DFT results

Sc$_{6}$IrO$_{12}$ (0001) surface [R-3, No. 148]; r2SCAN meta-GGA; surface energy: 0.9 J/m2
AgReO3 [F-43m]; r2SCAN meta-GGA; largest atomic moment: 0.71 μB; magnetisation: 0.26 T; size of the spin polarisation at Fermi level: 96 %; lead of parallel spins over the best other order: 34 meV per magnetic atom
Ba$_{3}$CrO$_{5}$ [I4/mcm, No. 140]; r2SCAN+U; volume: 17 Å³/atom
CaGa [Cmcm]; r2SCAN meta-GGA; calculated band gap: 0.0 eV
LiCa$_{2}$ZnAsTe$_{2}$ [R3m, No. 160]; DD-RSH-CAM with spin-orbit coupling; calculated band gap: 1.7 eV
Cs$_{2}$SnF$_{4}$ [Pmmn, No. 59]; r2SCAN meta-GGA; shear modulus: 3 GPa; Young's modulus: 9 GPa
Ca3Cu12BeO16 [Fmm2]; HSE06 hybrid DFT; net magnetic moment: 0.0 μB/atom
PbTa$_{2}$PS$_{2}$ [P-6m2, No. 187]; r2SCAN meta-GGA; formation energy: -1.0 eV/atom
MgZr$_{2}$Cu$_{2}$ [P4/mbm, No. 127]; GGA-PBEsol; density: 6.31 g/cm³; energy above competing phases: 23 meV/atom; states at Fermi level: 0.96 per eV per atom
La$_{2}$AgPO$_{2}$ [P6$_{3}$/mmc, No. 194]; r2SCAN meta-GGA; formation energy: -2.5 eV/atom
cubic perovskite SrSiO$_{3}$; G0W0 with the Bethe-Salpeter equation (from r2SCAN); energy of the lowest direct exciton by G0W0 and the Bethe-Salpeter equation: 6.32 eV; calculated binding energy of the exciton that the optical gap counts: 0.30 eV
AgGe$_{3}$Te$_{4}$ [Pm, No. 6]; r2SCAN+rVV10; bulk modulus: 46 GPa
Ta$_{3}$Co$_{3}$Sb$_{4}$ [I-43d, No. 220]; HSE06 hybrid DFT; calculated band gap: 0.7 eV
Rb3Mg2Cl7 [I4/mmm]; r2SCAN meta-GGA; bulk modulus: 27 GPa
Cu$_{2}$Ni$_{8}$Te$_{9}$ [P4, No. 75]; r2SCAN meta-GGA; shear modulus: 14 GPa; Young's modulus: 33 GPa
CaMnSbO$_{7}$ [P-3, No. 147]; r2SCAN+U+rVV10; calculated band gap: 2.5 eV
MgTaNbO$_{6}$ [P-42$_{1}$m, No. 113]; HSE06 hybrid DFT; calculated band gap: 3.8 eV
Na$_{2}$Y$_{14}$IrO$_{14}$I$_{14}$Br$_{5}$ [P-1, No. 2], calcium replacing yttrium (Ca$_{Y}$); the study of a defect (r2SCAN, along one configuration coordinate); room-temperature width of the acceptor's emission band: 0.30 eV; defect's Huang-Rhys factor: 11.7
Ag$_{3}$InSb$_{2}$S$_{6}$ (10-11) surface [R3, No. 146]; r2SCAN+rVV10; surface energy: 0.4 J/m2
TiGeAs [P4/nmm, No. 129]; r2SCAN meta-GGA; shear modulus: 85 GPa; Young's modulus: 208 GPa
Mo$_{2}$PdB$_{2}$ [Pmmn, No. 59]; r2SCAN meta-GGA; bulk modulus: 274 GPa
ScHfVAl$_{3}$ [R3m, No. 160]; r2SCAN meta-GGA; formation energy: -0.5 eV/atom
Zr$_{2}$CoRu (111) surface [Fm-3m, No. 225]; r2SCAN meta-GGA; surface energy: 2.2 J/m2
InZr6Sn16RuO48 [P-31m]; r2SCAN meta-GGA (remark: the magnetic order is undecided); largest atomic moment: 1.57 μB; magnetisation: 0.04 T; lead of parallel spins over the best other order: 0.0 meV per magnetic atom
TaNiTe$_{2}$ [Pmna, No. 53]; r2SCAN meta-GGA; net magnetic moment: 0.0 μB/atom
ThSiC2 [P212121]; r2SCAN meta-GGA; net magnetic moment: 0.0 μB/atom
BiAsO$_{3}$ [P-1, No. 2]; r2SCAN meta-GGA; shear modulus: 22 GPa; Young's modulus: 53 GPa
NaRhSi [Pnma, No. 62]; r2SCAN meta-GGA; bulk modulus: 104 GPa
Ag$_{2}$Mn(CO$_{3}$)$_{2}$ [R-3, No. 148]; r2SCAN+U+rVV10; net magnetic moment: 0.0 μB/atom
MgCd$_{3}$Te$_{4}$ [R3m, No. 160]; r2SCAN meta-GGA; net magnetic moment: 0.0 μB/atom
cinnabar-type HgSe; r2SCAN meta-GGA; formation energy: -0.3 eV/atom; vs experiment: HgSe (F-43m): formation enthalpy = -43.3 kJ/mol
Dy$_{3}$CdO$_{2}$(BH$_{4}$)$_{2}$Br$_{3}$F$_{2}$ [P3, No. 143]; r2SCAN+rVV10 (remark: 4f moments left out); net magnetic moment: 0.0 μB/atom